First-principles data

1. orthorhombic KAg2NbSe4 in No. 40: r2SCAN+rVV10 per-atom electron population of the occupied K(3p) states 6.0, centroid of the occupied K 3p PDOS (E_VBM = 0) -14.15 eV, per-atom electron population of the occupied Ag(4d) states 9.7, centroid of the occupied Ag 4d PDOS (E_VBM = 0) -3.93 eV, per-atom electron population of the occupied Nb(4d) states 4.1, centroid of the occupied Nb 4d PDOS (E_VBM = 0) -2.90 eV
2. orthorhombic RbCuSe4 in No. 19: r2SCAN+rVV10 per-atom electron population of the occupied Rb(4p) states 6.0, centroid of the occupied Rb 4p PDOS (E_VBM = 0) -10.87 eV, per-atom electron population of the occupied Cu(3d) states 9.7, centroid of the occupied Cu 3d PDOS (E_VBM = 0) -1.82 eV, per-atom electron population of the occupied Se(4p) states 4.4, centroid of the occupied Se 4p PDOS (E_VBM = 0) -3.11 eV
3. monoclinic C14H12N2O10Zn in No. 14: r2SCAN+rVV10 per-atom electron population of the occupied N(2p) states 3.6, centroid of the occupied N 2p PDOS (E_VBM = 0) -4.50 eV, per-atom electron population of the occupied H(1s) states 0.5, centroid of the occupied H 1s PDOS (E_VBM = 0) -6.43 eV, per-atom electron population of the occupied Zn(3d) states 10, centroid of the occupied Zn 3d PDOS (E_VBM = 0) -3.79 eV
4. tetragonal Y2MgAu3Zn4 in No. 115: r2SCAN per-atom electron population of the occupied Y(4d) states 2.4, occupied Y 4d band center relative to the Fermi level -2.33 eV, per-atom electron population of the occupied Au(5d) states 9.7, occupied Au 5d band center relative to the Fermi level -5.17 eV, per-atom electron population of the occupied Zn(3d) states 10, occupied Zn 3d band center relative to the Fermi level -7.58 eV
5. hexagonal ScPtZn4 in No. 191: r2SCAN per-atom electron population of the occupied Sc(3d) states 2.3, occupied Sc 3d band center relative to the Fermi level -2.07 eV, per-atom electron population of the occupied Pt(5d) states 9.2, occupied Pt 5d band center relative to the Fermi level -3.63 eV, per-atom electron population of the occupied Zn(3d) states 10, occupied Zn 3d band center relative to the Fermi level -7.65 eV
6. tetragonal CeFeGe3 in No. 107: r2SCAN per-atom electron population of the occupied Ce(5d) states 2.3, occupied Ce 5d band center relative to the Fermi level -3.12 eV, per-atom electron population of the occupied Ce(4f) states 1.2, occupied Ce 4f band center relative to the Fermi level -0.44 eV, per-atom electron population of the occupied Fe(3d) states 7.0, occupied Fe 3d band center relative to the Fermi level -2.03 eV
7. monoclinic Sr6AsN2I3 in No. 12: r2SCAN+rVV10 per-atom electron population of the occupied As(4s) states 1.7, centroid of the occupied As 4s PDOS (E_VBM = 0) -8.64 eV, per-atom electron population of the occupied As(4p) states 5.0, centroid of the occupied As 4p PDOS (E_VBM = 0) -0.52 eV, per-atom electron population of the occupied N(2p) states 4.8, centroid of the occupied N 2p PDOS (E_VBM = 0) -0.46 eV
8. Ni2In-type YbH2: r2SCAN per-atom electron population of the occupied Yb(5d) states 1.7, occupied Yb 5d band center relative to the Fermi level -4.99 eV, per-atom electron population of the occupied Yb(4f) states 13.8, occupied Yb 4f band center relative to the Fermi level -0.53 eV, per-atom electron population of the occupied H(1s) states 1.1, occupied H 1s band center relative to the Fermi level -5.36 eV
9. ScNiPtAl in F-43m: r2SCAN per-atom electron population of the occupied Al(3p) states 2.5, occupied Al 3p band center relative to the Fermi level -3.60 eV
10. monoclinic NiCoS4 in No. 14: r2SCAN per-atom electron population of the occupied Ni(3d) states 8.5, occupied Ni 3d band center relative to the Fermi level -3.08 eV, per-atom electron population of the occupied Co(3d) states 7.7, occupied Co 3d band center relative to the Fermi level -2.12 eV, per-atom electron population of the occupied S(3p) states 4.4, occupied S 3p band center relative to the Fermi level -5.10 eV
11. trigonal C8H2I3NO4Pb in No. 144: r2SCAN+rVV10 per-atom electron population of the occupied I(5p) states 4.9, centroid of the occupied I 5p PDOS (E_VBM = 0) -2.33 eV
12. HfGa in Cmcm: r2SCAN per-atom electron population of the occupied Hf(5d) states 3.0, occupied Hf 5d band center relative to the Fermi level -1.88 eV, per-atom electron population of the occupied Ga(4s) states 1.0, occupied Ga 4s band center relative to the Fermi level -6.96 eV, per-atom electron population of the occupied Ga(4p) states 2.4, occupied Ga 4p band center relative to the Fermi level -2.82 eV
13. monoclinic NaUP3O11 in No. 14: r2SCAN per-atom electron population of the occupied O(2p) states 4.8, centroid of the occupied O 2p PDOS (E_VBM = 0) -2.71 eV
14. triclinic Yb2SiO4(CO3) in No. 2: r2SCAN per-atom electron population of the occupied Yb(5d) states 1.1, centroid of the occupied Yb 5d PDOS (E_VBM = 0) -3.69 eV, per-atom electron population of the occupied Yb(4f) states 13, centroid of the occupied Yb 4f PDOS (E_VBM = 0) -1.55 eV, per-atom electron population of the occupied Si(3p) states 0.9, centroid of the occupied Si 3p PDOS (E_VBM = 0) -4.32 eV
15. tetragonal Ba2Cu3O4Cl2 in No. 139: r2SCAN+U per-atom electron population of the occupied Ba(5p) states 5.9, centroid of the occupied Ba 5p PDOS (E_VBM = 0) -12.12 eV, per-atom electron population of the occupied Cu(3d) states 9.2, centroid of the occupied Cu 3d PDOS (E_VBM = 0) -4.29 eV, per-atom electron population of the occupied O(2p) states 5.2, centroid of the occupied O 2p PDOS (E_VBM = 0) -3.29 eV
16. RbPO3 in P21/c: r2SCAN per-atom electron population of the occupied Rb(4p) states 6.0, centroid of the occupied Rb 4p PDOS (E_VBM = 0) -7.94 eV, per-atom electron population of the occupied P(3p) states 1.2, centroid of the occupied P 3p PDOS (E_VBM = 0) -5.07 eV, per-atom electron population of the occupied O(2p) states 5.0, centroid of the occupied O 2p PDOS (E_VBM = 0) -2.28 eV
17. monoclinic La2Ni2In3 in No. 12: r2SCAN per-atom electron population of the occupied La(5d) states 2.3, occupied La 5d band center relative to the Fermi level -1.98 eV, per-atom electron population of the occupied La(4f) states 0.2, occupied La 4f band center relative to the Fermi level -1.34 eV, per-atom electron population of the occupied Ni(3d) states 8.9, occupied Ni 3d band center relative to the Fermi level -1.67 eV
18. monoclinic Na5AgS3 in No. 15: r2SCAN per-atom electron population of the occupied Ag(4d) states 9.9, centroid of the occupied Ag 4d PDOS (E_VBM = 0) -2.66 eV, per-atom electron population of the occupied S(3p) states 5.3, centroid of the occupied S 3p PDOS (E_VBM = 0) -1.27 eV
19. tetragonal Rb2TcClF5 in No. 107: r2SCAN per-atom electron population of the occupied F(2p) states 5.6, centroid of the occupied F 2p PDOS (E_VBM = 0) -3.92 eV
20. hexagonal LuGaO3 in No. 194: r2SCAN per-atom electron population of the occupied Ga(4p) states 0.7, centroid of the occupied Ga 4p PDOS (E_VBM = 0) -3.71 eV, per-atom electron population of the occupied O(2p) states 4.9, centroid of the occupied O 2p PDOS (E_VBM = 0) -2.47 eV
21. monoclinic Cs2LaPrSe4 in No. 10: r2SCAN+rVV10 per-atom electron population of the occupied Se(4p) states 4.9, centroid of the occupied Se 4p PDOS (E_VBM = 0) -1.11 eV
22. rhombohedral LiSbS2 in No. 148: r2SCAN per-atom electron population of the occupied Sb(5s) states 1.8, centroid of the occupied Sb 5s PDOS (E_VBM = 0) -8.29 eV, per-atom electron population of the occupied Sb(5p) states 2.5, per-atom electron population of the occupied S(3p) states 4.8, centroid of the occupied S 3p PDOS (E_VBM = 0) -2.30 eV
23. BaYB12 in P4/mmm: r2SCAN per-atom electron population of the occupied Ba(5p) states 5.9, occupied Ba 5p band center relative to the Fermi level -13.16 eV, per-atom electron population of the occupied Y(4d) states 1.6, occupied Y 4d band center relative to the Fermi level -4.35 eV, per-atom electron population of the occupied B(2p) states 2.5, occupied B 2p band center relative to the Fermi level -5.55 eV
24. orthorhombic Ba3Zn2Al2 in No. 57: r2SCAN per-atom electron population of the occupied Ba(5p) states 6.0, occupied Ba 5p band center relative to the Fermi level -14.09 eV, per-atom electron population of the occupied Zn(3d) states 10, occupied Zn 3d band center relative to the Fermi level -7.33 eV, per-atom electron population of the occupied Al(3p) states 3.4, occupied Al 3p band center relative to the Fermi level -1.37 eV